BaIrAs2 (space group R-3m)
functional: optB88-vdW
electronic density of states near the Fermi level (within about 0.2 eV): 0.525 states/eV per atom
Fermi velocity averaged over the Fermi surface: 4.472 10⁵ m/s

Ru2CuZn (space group P4mm)
functional: GGA-PBEsol
Debye temperature from elastic wave velocities: 450.1 K

LuNiF6 (space group R-3)
functional: GGA-PBEsol
bulk modulus: 15 GPa

Mn2FeAl3 (space group P4/mmm)
functional: PBEsol+SOC
electronic density of states near the Fermi level (within about 0.2 eV): 0.757 states/eV per atom
maximum spin magnetic moment on a single atom: 2.031 Bohr magnetons
max. abs. orbital moment on a single atom: 0.042 Bohr magnetons

ScAgHfS4 (space group Imma)
functional: GGA-PBEsol
directional harmonic mean hole mass ⟨1/mh*⟩⁻¹: 0.324 m0
Voigt–Reuss–Hill shear modulus: 25.67 GPa
aggregate Young's modulus Y (VRH): 69.62 GPa
Poisson's ratio (Hill): 0.356
isotropic aggregate VP: 4.719 km/s

FePtNi2N (space group P4/mmm)
functional: GGA-PBEsol
remark: not the ground state
electronic density of states near the Fermi level (within about 0.4 eV): 1.058 states/eV per atom
Voigt–Reuss–Hill shear modulus: 85.23 GPa
aggregate Young's modulus Y (VRH): 229.6 GPa
C11: 398.8 GPa
C12: 184.0 GPa
C13: 175.1 GPa

BaPt2Li4 (space group I4/mmm)
functional: SCAN
mean atomic volume: 17 Å^3/atom

Ti2PtPdGa2 (space group P-6m2)
functional: GGA-PBEsol
computed energy band gap: 0.0 eV